According to r2SCAN, Ag2In in Cmcm has a density of states within about 0.4 eV of the Fermi energy of 0.277 states/eV per atom.
According to r²SCAN+SOC, TaVCN in P6_3mc has a density of states within about 0.2 eV of the Fermi energy of 0.408 states/eV per atom.
At the r²SCAN+SOC level, NaLuRuH6 in F-43m shows a V/N of 9.1 Å³ per atom.
At the r2SCAN level, AgBSe2 in C2/c shows an E_f of -0.10 eV per atom.
According to r2SCAN, AlSb (uniaxial ε_[111] = -3%, ε⊥ = 0) has a ΔE vs. the undeformed cell of 9.478 meV per atom and an axial stress under uniaxial loading (tensile positive) of -3.482 GPa.
According to r2SCAN, Ta3Mo in Cmmm has a λep of 0.646 and an electronic mean free path ℓ at 300 K of 5.133 nm.
At the WC level, IrAsTe in P2_13 (remark: doubtful: it includes the strain energy of another functional's geometry) shows an E_f of -0.42 eV per atom.
According to r2SCAN, Rh3Pd3Zn3InGa2 in Cmm2 (at 8 gigapascals) has a maximum first-shell bond length around gallium of 3.068 Å and a relative volume change of -4.065 %.
According to r2SCAN, BaAg2SiSe4 in I-42m has a calculated minimum direct band gap of 1.446 eV.
At the OFR2 level, ScAuGaAl4 in P4/mmm shows a calculated band gap of 0.00 eV.
According to r2SCAN, Zr2BTe in P63/mmc has an e-ph resistivity at 300 K (I ∥ ab) of 33.02 μΩ·cm, a c-axis resistivity due to electron-phonon scattering at 300 K of 47.60 μΩ·cm, a λep of 0.488 and an electronic mean free path ℓ at 300 K of 4.652 nm.
According to HISS, Zr4Si2CN in P-3m1 (constrained to the Ti4Si2CN lattice) has a density of states within about 0.2 eV of the Fermi energy of 0.239 states/eV per atom.
According to r2SCAN, HfZr2 in P-6m2 has a V/N of 22.9 Å³ per atom.
According to AK13, K4Na2Li2TeSe3 in Fmm2 has an ε∞ (isotropic average) of 3.108 and a zero-frequency electronic refractive index (directional average) of 1.763.
According to HSE06, TaWMo2N4 in P-3m1 (at 6 gigapascals) has a calculated band gap of 0.00 eV.
According to PBEsol, CsRbTeF6 in P3 (+1% biaxial strain parallel to (0001)) has a ΔE vs. the undeformed cell of 0.434 meV per atom and an average in-plane normal stress (+ tensile, − compressive) of 0.375 GPa.
At the PBEsol level, NbWMo2 in F-43m shows a Debye temperature derived from elastic moduli of 410.6 K.
According to HSE06, IrCuZn4 in P4/mmm has a calculated band gap of 0.00 eV.
At the rigid-ion Morse (force field) level, Ca2MnO3 in P-3m1 shows a lowest optical-branch frequency at the BZ center (negative for an imaginary mode) of 133.7 cm^-1.
According to PET-MAD-S 1.6 (machine-learned potential), BaPbTe2 in R3m has a V/N of 39.1 Å³ per atom.
According to r2SCAN, BeZnSnSiAs4 in I-4 has an E_f of -0.25 eV per atom.
According to rVV10, alpha-GeSe in Pnma has a calculated band gap of 0.81 eV. As measured, it has a band gap of 1.1 eV (orthorhombic, indirect).
According to PBEsol, NiTe2 in Pa-3 has a Voigt–Reuss–Hill shear modulus of 40.83 GPa, a Hill-averaged Young's modulus of 106.9 GPa, a stiffness matrix element C11 of 155.0 GPa, a stiffness matrix element C12 of 63.00 GPa, a stiffness matrix element C44 of 37.71 GPa and a Poisson's ratio (Voigt–Reuss–Hill average) of 0.310.
At the r2SCAN level, BaHBrCl in Pm (remark: without LO-TO splitting) shows a top zone-centre optical mode of 4381 cm^-1.
According to PBEsol, LiY4Zn2Al in R-3m has a stiffness matrix element C33 of 116.0 GPa, a stiffness matrix element C44 of 26.70 GPa, a Poisson's ratio (Voigt–Reuss–Hill average) of 0.263, a longitudinal wave velocity of the polycrystalline aggregate of 4.528 km/s, a shear sound speed (polycrystalline) of 2.569 km/s and a Debye temperature derived from elastic moduli of 300.7 K.
According to PET-MAD-S 1.6 (machine-learned potential), In3P2Sb in Imm2 has a Debye temperature derived from elastic moduli of 244.7 K.
At the PBEsol level, BaPb3Se4 in Cmmm (constrained to the SrPb3Se4 lattice) shows a lowest optical-branch frequency at the BZ center (negative for an imaginary mode) of 34.12 cm^-1.
At the PBEsol level, B2AsP in P-4m2 shows a shear sound speed (polycrystalline) of 5.839 km/s and a Debye temperature derived from elastic moduli of 821.2 K.
At the LDA level, CaC6 in R-3m shows a density of states within about 0.2 eV of the Fermi energy of 0.201 states/eV per atom.
At the r2SCAN level, ScAlO3 in R-3 (remark: without LO-TO splitting) shows a top zone-centre optical mode of 710 cm^-1.
At the PBEsol0 level, BiNbO4 in Cmc2_1 shows a calculated band gap of 4.30 eV. In experiments on BiNbO4 (phase not stated), the band gap is 2.6 eV.
At the PET-OMat-S (machine-learned potential) level, MnFeZn4 in P4/mmm (uniaxially strained by -0.8% along [100]) (remark: without LO-TO splitting) shows a top zone-centre optical mode of 232 cm^-1.